Compound, Symmetry, Functional, Remark, Result
Au3Ni2Ti3, "P-62m, no. 189", r²SCAN+rVV10, -, mean density of states in a window of roughly ±0.2 eV centred on EF 0.656 states/eV per atom
PdPt2Sc, "P4/mmm, no. 123", LDA, -, mean density of states in a window of roughly ±0.4 eV centred on EF 0.704 states/eV per atom
ZnGaAlS3O, P1, GGA-PBEsol, -, vL (polycrystal) 5.346 km/s; transverse wave speed cT in a polycrystalline solid 2.964 km/s; Debye temperature from elastic constants 372.3 K
MgAg2Sn, P4/mmm, HSE, doubtful, mean carrier speed at the Fermi energy 11.76 10⁵ m/s
B7P2As3Sb2, R3m, GGA-PBEsol, without LO-TO splitting, highest phonon wavenumber at q = 0 (without LO–TO splitting) 759 cm^-1
ZnLiNaGeSe4, "Pc, no. 7", PET-MAD-S 1.6 (machine-learned potential), -, Debye temperature from elastic constants 195.6 K
Cu2AgAsSe4, "Pmn2_1, no. 31", GGA-PBEsol, -, lowest Γ-point phonon frequency excluding acoustic modes (imaginary reported as negative) 32.76 cm^-1
CaHOBr, "P6_3mc, no. 186", SevenNet-l3i5 (machine-learned potential), -, volume per atom 18 Å³/atom